When tetragonal ZrTiPd<sub>2</sub>Sn<sub>2</sub> (#115) is calculated with r²SCAN, the mixing energy relative to TiPdSn and ZrPdSn in the F-43m structure is 13.23 meV per atom.